We ran PBEsol+DMFT on a Sn_Al center (site 2 of 2) in tetragonal V-Fe-Al compound VFe4Al3 (space group P4/mmm) (site fraction 1/12) and found that its maximum PM-phase persistent d-shell moment is 0.548 μ_B and its max. d-shell μ_inst is 1.794 μ_B.

When the (001) surface of MgMnF4 (space group C2/c) (7.3 Å film) is calculated with vdW-DF2, the maximum site-projected spin moment is 4.527 μ_B.

We ran PET-OMAD-S (machine-learned potential) on orthorhombic Hf-Zr-Al compound HfZr4Al (space group Amm2) and found that its average volume per atom is 21 Å³/atom.

We ran GGA-PBEsol on trigonal barium ruthenium platinum oxide BaRuPtO6 (space group P312) and found that its DOS near EF (about ±0.4 eV) is 0.440 states/eV per atom, its spin polarization ratio near the Fermi energy is 38.15 % and its maximum site-projected spin moment is 1.054 μ_B.

We ran PET-OMat-S (machine-learned potential) on tetragonal V-Fe-Ga compound V4Fe5Ga (space group P4/mmm) and found that its lowest Γ-point phonon frequency excluding acoustic modes (imaginary reported as negative) is 73.77 cm^-1.

We ran TM on a (0001)-oriented surface of trigonal Mg-Ir-Sn compound MgIr2Sn2 (space group P-3m1) (t_film = 10.8 Å) and found that its E_vac − EF is 4.6 eV.

We ran rev-vdW-DF2 on monoclinic tantalum tungsten sulfide Ta2WS6 (space group C2/m) and found that its DOS near EF (about ±0.4 eV) is 0.329 states/eV per atom.

When tetragonal Sc-Al-Sn compound Sc6AlSn (space group P4/mmm) is calculated with HSE, the DOS near EF (about ±0.4 eV) is 1.228 states/eV per atom.

When a Zn_In center in rhombohedral Au-Ag-In compound AuAg3In (space group R3m) (site fraction 1/7) is calculated with r²SCAN, the DOS near EF (about ±0.4 eV) is 0.303 states/eV per atom.

When monoclinic rubidium potassium gold antimonide Rb3KAu2Sb2 (space group Pm) is calculated with r²SCAN, the calculated largest energy gap near the Fermi level is 1.296 eV and the calculated electronic gap between occupied and empty levels is 1.296 eV.

We ran HSE on rhombohedral Ca4N2BrI (space group R-3m) and found that its conduction-band effective mass is 0.54 m0.

When Ta2W5 (space group C2/m) is calculated with PET-OMAD-S (machine-learned potential), the formation energy is -0.1 eV atom⁻¹.

We ran rVV10 on a 2D form of monoclinic palladium zirconium molybdenum selenide PdZrMoSe6 (space group Cm) (1L) and found that its formation energy is -0.5 eV atom⁻¹.

We ran vdW-DF-cx on a 2D form of monoclinic tantalum molybdenum sulfide TaMo2S6 (space group Cm) (2-layer) and found that its E_vac − EF is 5.8 eV.

We ran BEEF-vdW on a neutral Rh_Pt center in orthorhombic Y-Rh-Pt compound YRhPt (space group Imma) (36-site supercell, all Δμ = 0 relative to the elemental phases) (remark: doubtful: it includes the strain energy of another functional's geometry) and found that its formation enthalpy is 0.4 eV.

When tetragonal cobalt aluminum boride Co8AlB3 (space group P422) is calculated with MACE-MPA-0 (machine-learned potential), the polycrystalline transverse sound velocity is 3.364 km/s and the Debye temperature derived from elastic moduli is 530.0 K.